1. D022 VPd3 (I4/mmm), +2% biaxial strain in the (001) plane, other dimensions held: LDA (VWN) N(E) within ~0.2 eV of EF 0.910 states/eV per atom, average Fermi velocity 2.687 10⁵ m/s, spin polarization near the Fermi level 24.85 %, largest on-site spin moment 0.398 μ_B